{"compound": "Na3MgNbO5", "space_group": "P-1", "method": "a learned potential, on a structure that the potential relaxed and DFT didn't", "MLIP-relaxed volume (no DFT relaxation) [Å^3/atom]": 11.17, "energy of formation ΔEf from a machine-learned interatomic potential at the geometry optimized with that potential rather than DFT [eV atom⁻¹]": -2.546, "ΔE_MLIP vs. competing phases (MLIP-relaxed, not DFT-relaxed) [meV/atom]": 40}
{"compound": "Ca2Ni2PdBe", "space_group": "C2/m", "method": "a learned potential, on a structure that the potential relaxed and DFT didn't", "MLIP-relaxed volume (no DFT relaxation) [Å^3/atom]": 15.97, "energy of formation ΔEf from a machine-learned interatomic potential at the geometry optimized with that potential rather than DFT [eV atom⁻¹]": -0.258, "ΔE_MLIP vs. competing phases (MLIP-relaxed, not DFT-relaxed) [meV/atom]": 180}
{"compound": "CuFe4AsS3", "space_group": "P4mm", "method": "a learned potential, on a structure that the potential relaxed and DFT didn't", "MLIP-relaxed volume (no DFT relaxation) [Å^3/atom]": 16.40, "energy of formation ΔEf from a machine-learned interatomic potential at the geometry optimized with that potential rather than DFT [eV atom⁻¹]": -0.261, "ΔE_MLIP vs. competing phases (MLIP-relaxed, not DFT-relaxed) [meV/atom]": 114}
{"compound": "Cs3K2Fe2F9", "space_group": "Imm2", "method": "a learned potential, on a structure that the potential relaxed and DFT didn't", "MLIP-relaxed volume (no DFT relaxation) [Å^3/atom]": 18.40, "energy of formation ΔEf from a machine-learned interatomic potential at the geometry optimized with that potential rather than DFT [eV atom⁻¹]": -2.776, "ΔE_MLIP vs. competing phases (MLIP-relaxed, not DFT-relaxed) [meV/atom]": 57}